Simulation summary

Ge on Ga's site next to Mn on Ga's site in wurtzite GaN [P63mc] (charge +1, spin 2, about C1 symmetry, nucleus: Ga with 4 N at 1.94 to 1.97 Å, 3.18 Å from the atom with the most spin) was studied in DD-PBE0 on HSE06 geometries, where its ⁶⁹Ga quadrupolar coupling constant C$_{Q}$ equals 8.48 MHz and its site spin magnetisation (Voronoi-cell integration) equals 0.011 electrons.